Calculated properties

Calculations on an O atom (neighbours Zn at 1.88 Å (which has 4 O), Zn at 1.95 Å (4 O), Zn at 1.96 Å (4 O)) in a-InZnO (In:Zn = 1:3) (defect-free, melt-quenched sample 5, broadened by 1 eV, energy scale aligned to the experimental peak of ZnO) with LAK with a full core hole on r2SCAN geometries (remark: not checked against measurements; a learned potential made the glass) yield an absolute height of the 1st of 3 peaks in the oxygen K-edge absorption spectrum of 1.07 Mb, an O K-edge XAS intensity at the top of peak 2 of 3 (as a cross section) of 0.46 Mb and an O K-edge absorption cross section at the 3rd of 3 peaks of 0.47 Mb. With rev-vdW-DF2, we obtain for Al(CH3)2Cl adsorbed on Al/Co-terminated CoAl(110) precovered with 6.6 Cl per nm² (0.91 nm² cell) (remark: an adsorbed state may be short-lived) a minimum Al-Al bond length between adsorbate and surface of 2.92 angstrom, a minimum adsorbate–surface Al–Co distance of 2.96 angstrom, a minimum adsorbate–surface Cl–Co distance of 2.33 angstrom, a longest intra-adsorbate Al-C bond length of 1.97 angstrom and an Al–Cl bond length in the adsorbate of 2.28 angstrom. Calculations on the Ge dangling bond backed by Si_2Ge, with added O, in the interface region of SiO2 on a strain-relaxed Si0.5Ge0.5(001) substrate (at a depth of 0.9 Å in the Si0.5Ge0.5 from interface 1) with TASK (remark: one site in one model; a lower structure may be missing; the passivant also bonds to other atoms; its rebonding leaves an atom further out short of a bond; the same calculation in HSE06 missed its lab check) yield an ε(0/-1) − E_VBM, Si0.5Ge0.5 of 0.75 eV. Calculations on an In atom (bonded to 6 O at 2.13 to 2.34 Å) in amorphous mixed oxide of indium, gallium and zinc in the atomic proportions 1:2:1 (sample 6, generated by quenching, no defect introduced) with r2SCAN with semicore states (remark: such values missed their lab check, which had only other elements; a learned potential made the glass) yield a ¹¹⁵In quadrupolar coupling constant C_Q of 186 MHz. With HISS, we obtain for Mo on Al's site near the interface of amorphous Al2O3 on monolayer MoS2 (5.0 Å into the amorphous Al2O3 from interface 1, at a site bonded to 4 O, Fermi level at the VBM of monolayer MoS2, against bcc Mo and fcc Al) (remark: one site in one model; includes a wider rearrangement of the stack; not converged with the cell's size; a hybrid's energy for a metal is a doubtful reference; not checked against measurements) a ΔH_f (q = +3) of 1.28 eV and a ΔH_f (q = +1) of 2.07 eV. With DD-r2SCAN, we obtain for the selenium vacancy in zinc-blende ZnSe (F-43m, No. 216) (spin magnetic moments of 1 and 0 μB in charge states +1 and 0, respectively) (remark: one charge is never the lowest (negative U); one vibration describes it poorly; from an extrapolated curve; such barriers missed their lab check, and real ones can be far lower) a ΔE_b for e⁻ capture (Marcus), initial charge state +1 of 0.02 eV, a classical hole capture barrier at charge 0 from the configuration coordinate diagram of 0.01 eV and an E_b (Marcus), hole capture, q = 0 of 0.00 eV. Calculations on the gas-phase reaction SrCp2 + NH3 → SrCp(NH2) + CpH with transition-state theory on CCSD(T)//ωB97M-V (remark: not checked against measurements; the saddle lies below the separated products; the barrier from the reactants' complex may be much higher) yield a log10 of the rate per molecule in s⁻¹ at a co-reactant partial pressure of 100 Pa and 200 °C of -7.9 and a log10 of the rate per molecule in s⁻¹ at a co-reactant partial pressure of 100 Pa and 300 °C of -5.4. With r2SCAN-D4//ωB97X-D3(BJ), we obtain for the gas-phase dissociative ionization e⁻ + NbO(OH)(OiPr)2 → NbO(OiPr)2 + OH⁺ + 2 e⁻ (remark: not checked against measurements) a reaction threshold energy from thermochemistry at 0 K of 18.06 eV.